crystal & symmetry & system & functional & remark & result \\
\hline
rhombohedral MgPdF$_6$ & R-3 & - & DFT (r2SCAN) & - & root-mean-square displacement of Mg along one axis at 0 K 0.052 Å; root-mean-square displacement of Pd along one axis at 0 K 0.033 Å; root-mean-square displacement of F along one axis at 0 K 0.062 Å \\
orthorhombic LuAP & - & temp. 300 K & DFT (r2SCAN) & - & phonon frequency below which 50% of the heat is carried 72 1/cm; phonon frequency below which 90% of the heat is carried 297 1/cm \\
rhombohedral Sr$_5$Al$_9$ & R-3m & - & DFT (r2SCAN) & - & phonon energy at which the cumulative resistivity at 77 K reaches 50% of its total 18 meV \\
triclinic PrMnGeO$_5$ & P-1 & - & r2SCAN+U & without LO-TO splitting & highest Γ-point phonon frequency 797 1/cm \\